At the HISS level, N replacing O near the interface of a SiO2 overlayer on Si3N4 (2-coordinated site (all Si) in amorphous SiO2, 5.2 Å away from interface 2) (remark: one site in one model; not converged with the cell's size; the same calculation in HSE06 missed its lab check) shows a transition level above valence band of amorphous Si3N4 (0/-1) of 1.60 eV.